Within r2SCAN meta-GGA, CaCoO3 [Pnma, #62] is found to have a highest magnetic moment on any atom of 0.97 μ_B, a Js of 0.00 T and an energy by which FM order is favored over the best competing order of -11 meV per magnetic atom.

Within r2SCAN+U, LaVO2F [Pnma, #62] is found to have a highest magnetic moment on any atom of 2.15 μ_B, a Js of 0.00 T and an energy by which FM order is favored over the best competing order of -36 meV per magnetic atom.

HoCo2NiB2 [Cmmm, #65] was studied in r2SCAN meta-GGA (remark: 4f moments left out), where its highest magnetic moment on any atom equals 0.66 μ_B, its Js equals 0.00 T, its abs(P(EF)) equals 0.00 % and its energy by which FM order is favored over the best competing order equals -8 meV per magnetic atom.

Ca9In3O2 [P-3m1, #164] was studied in r2SCAN meta-GGA (remark: the magnetic order is undecided), where its highest magnetic moment on any atom equals 0.15 μ_B and its Js equals 0.01 T.

ScHf [P4/nmm, #129] was studied in r2SCAN+D4 (remark: the magnetic order is undecided), where its highest magnetic moment on any atom equals 0.17 μ_B, its Js equals 0.00 T, its abs(P(EF)) equals 0.00 % and its energy by which FM order is favored over the best competing order equals -3 meV per magnetic atom.

Within r2SCAN+U, Ag4NiMnAl2O8 [P2/m, #10] (remark: the magnetic order is undecided) is found to have a highest magnetic moment on any atom of 2.66 μ_B, a Js of 0.06 T and an energy by which FM order is favored over the best competing order of -23 meV per magnetic atom.

Within DFT (PBEsol), rhombohedral LaNiO3 (remark: the magnetic order is undecided) is found to have a highest magnetic moment on any atom of 0.12 μ_B, a Js of 0.03 T, an abs(P(EF)) of 21 % and an energy by which FM order is favored over the best competing order of 1 meV per magnetic atom.

Sc2Hf3GaSb3 [P63/mcm, #193] was studied in r2SCAN+rVV10, where its highest magnetic moment on any atom equals 0.27 μ_B, its Js equals 0.00 T, its abs(P(EF)) equals 0.00 % and its energy by which FM order is favored over the best competing order equals -8 meV per magnetic atom.

Within r2SCAN meta-GGA, Ti3AlO [Pm-3m, #221] (remark: the magnetic order is undecided) is found to have a highest magnetic moment on any atom of 0.28 μ_B, a Js of 0.24 T, an abs(P(EF)) of 31 % and an energy by which FM order is favored over the best competing order of 2.2 meV per magnetic atom.

Within r2SCAN+D4, NbV [Fd-3m, #227] is found to have a highest magnetic moment on any atom of 1.31 μ_B, a Js of 0.00 T, an abs(P(EF)) of 0.00 % and an energy by which FM order is favored over the best competing order of -42.1 meV per magnetic atom.

Within r2SCAN meta-GGA, Fe3RuB16 [P2/m] (remark: the magnetic order is undecided) is found to have a highest magnetic moment on any atom of 0.44 μ_B, a Js of 0.09 T, an abs(P(EF)) of 64 % and an energy by which FM order is favored over the best competing order of 3 meV per magnetic atom.

Ba4IrIn [C2/c, #15] was studied in r2SCAN meta-GGA, where its highest magnetic moment on any atom equals 0.14 μ_B, its Js equals 0.00 T, its abs(P(EF)) equals 34 % and its energy by which FM order is favored over the best competing order equals 7 meV per magnetic atom.